PET-OMat-S (machine-learned potential) gives rhombohedral CuCrSe2 (copper chromium diselenide) (space group No. 166) a formation enthalpy of -0.2 eV atom⁻¹.